## C14H8Se2 [P21/c]
B3PW91 results
computed bandgap energy: 3.6 eV